Formula & System & Functional & Remark & Activation energy from the adsorbed reactant [eV] \\
\hline
the reaction Mo(PhEt)2* → Mo(cyclo[C(CHCH3)CHCHCHCHCH])(PhEt)* + H* on Mo(110) precovered with 9.1 O per nm² & 1.75 nm² cell, PhEt: ethylbenzene & r²SCAN+rVV10//rev-vdW-DF2 & the same calculation in rev-vdW-DF2 missed its lab check on clean surfaces' barriers; includes a transfer of charge that depends on the cell, and is probably overstated & 0.76 \\